Mo(110), with half a layer of O in threefold hollows (2×1), surface Mo atom (bonded to H, O and 10 Mo; 1.1 Å below the adsorbate-free surface's top heavy atom) beside intact adsorbed SiH3(NMe2), coverage 0.89 per nm² by r2SCAN ΔSCF on r2SCAN+rVV10 geometries (remark: its lab check passed, but had no case like this; at best metastable, as a reacted form is lower) -> EB(Mo 3d5/2) (EF = 0, calibrated to one experimental line) 228.03 eV, XPS chemical shift of Mo 3d5/2 from the substrate component 0.14 eV, initial-state component of the Mo 3d5/2 binding energy shift with respect to the substrate line 0.26 eV, relaxation contribution to the Mo 3d5/2 chemical shift with respect to the substrate peak -0.12 eV